| compound | system | theory | remark | result |
|---|---|---|---|---|
| H adsorbed on clean Si(111)-2×2 (adatom and rest-atom structure), 11.7 atoms/nm² | reaction H(g) → H(surface), 1.53 nm^2 surface supercell | r²SCAN+rVV10 | this method missed its lab check on metals; a rebuilt layer, which a real surface needn't reach | avg. reaction energy, zero to current coverage -3.06 eV |
| O adsorbed on clean Cu(111), coverage 18.2 nm⁻² | reaction 1/2 O2(g) → O(surface), 0.66 nm^2 surface supercell | r²SCAN+rVV10 | this method missed its lab check; a rebuilt layer, which a real surface needn't reach; r2SCAN+rVV10's magnetism here may be an artefact | avg. reaction energy, zero to current coverage -1.54 eV; interval-averaged reaction energy (coverage from 13.7/nm² to the current coverage) -1.33 eV |
| rearranged form of bare monoclinic HfO2(001), after replacing 0.9 O per nm² by S | reaction O(surface) + H2S(g) → S(surface) + H2O(g), 1.05 nm² cell | RPBE//r²SCAN+rVV10 | not checked against measurements | avg. reaction energy, zero to current coverage -0.13 eV |
| initially bare Al(110), after adsorbing 4.4 Br per nm² | reaction Br(g) → Br(surface), 0.90 nm² cell | RPBE//r²SCAN+rVV10 | r2SCAN+rVV10 missed its lab check | avg. reaction energy, zero to current coverage -2.81 eV |
| α-cristobalite SiO2(101) with 4.9 F per nm², after adsorbing 3.7 HF per nm² | reaction HF(g) → HF(surface, split or whole), 1.63 nm² cell | HSE06//r²SCAN+rVV10 | not checked against measurements; a rebuilt layer, which a real surface needn't reach | avg. reaction energy, zero to current coverage -0.41 eV; interval-averaged reaction energy (coverage from 2.5/nm² to the current coverage) -0.56 eV |
| β-Si3N4(0001) slab first terminated by 6.0 F and 6.0 NH per nm², now with 3 additional F in place of each of 1.3 N per nm² | reaction N(surface) + 3/2 F2(g) → 3 F(surface) + 1/2 N2(g), 1.50 nm^2 surface supercell | RPBE//r²SCAN+rVV10 | not checked against measurements; a rebuilt layer, which a real surface needn't reach | avg. reaction energy, zero to current coverage -8.91 eV |
| AlN(10-10), with one NH2 on each top Al and one H on each top N, after replacing 2.2 NH2 per nm² by Cl | reaction NH2(surface) + 1/2 Cl2(g) → Cl(surface) + 1/2 N2(g) + H2(g), 0.93 nm² cell | RPBE//r²SCAN+rVV10 | not checked against measurements | avg. reaction energy, zero to current coverage -1.08 eV |